formula; space group; functional; cell volume per atom [Å^3/atom]
Ba2PN3; P-1; HSE06 hybrid DFT; 17.1
La3Y3P2S4; Cm; PET-MAD-S 1.6 (machine-learned potential); 24.0